Calculated properties

Q: What does r2SCAN ΔSCF on r2SCAN+rVV10 geometries give for a surface W atom (bonded to H and 10 W, and to C and Al of the adsorbate; 0.1 Å above the adsorbate-free surface's top heavy atom) beside reacted AlEt3 (split into C2H5Al (on W) and 2 × C2H5 (on W)) on adsorbate-free W (110) facet (adsorbed at a surface density of 0.88 × 10¹⁴ per cm²) (remark: its lab check passed, but had no case like this; other products may be lower)?
A: The W 4f7/2 core-level binding energy relative to E<sub>F</sub> (calibrated against one experimental peak) is 31.34 eV, the ΔE<sub>B</sub>(W 4f7/2) relative to the substrate line is -0.05 eV, the W 4f7/2 CLS in the initial-state approximation, relative to the substrate peak is 0.08 eV and the W 4f7/2 core-level shift from the substrate line (final-state part only) is -0.13 eV.